DFT results

## V6ZnGa2 (space group P-1, triclinic)
r2SCAN results
remark: metallic, and in good metals electrons carry most of the heat
bulk modulus divided by modulus of rigidity: 1.75
speed of longitudinal sound waves: 5.59 km s⁻¹
shear-wave speed cs: 3.18 km s⁻¹
average sound velocity: 3.53 km s⁻¹
Debye temperature θD: 438 K
minimum phonon thermal conductivity: 1.1 W m⁻¹ K⁻¹

## NiCrTeO6 (space group P-31c, trigonal)
r2SCAN+U results
DOS(EF) (with SOC): 0.04 per eV per atom

## Cs3TiF8 (space group Cmcm, orthorhombic)
r2SCAN results
average Bader volume per Cs atom: 36.6 Å³
average Bader volume per Ti atom: 6.5 Å³
average Bader volume per F atom: 16.8 Å³

## La2CuAl3 (space group P6_3/mmc, hexagonal)
r2SCAN results
electronic density of states at the Fermi level N(EF): 0.51 per eV per atom

## Na5AuO2Se (space group P4/mmm)
r2SCAN results
E_form: -1.2 eV/atom

## C14 YbOs2
r2SCAN results
electronic density of states at the Fermi level N(EF): 1.44 per eV per atom

## NiPtF6 (space group R-3, rhombohedral)
r2SCAN+U results
Ni-site Vzz: -0.46 ×10²¹ V/m²
EFG asymmetry parameter η at the Ni site: 0.00
absolute value of the nuclear quadrupole coupling constant of nickel: 1.80 MHz
highest NQR transition frequency for Ni: 0.900 MHz
F-site Vzz: 22.4 ×10²¹ V/m²
EFG asymmetry parameter η at the F site: 0.26

## Nd2Al3Ge4 (space group Cmce)
r2SCAN results
ε′(633 nm): 1.3
imaginary part of the dielectric constant at a wavelength of 633 nm: 35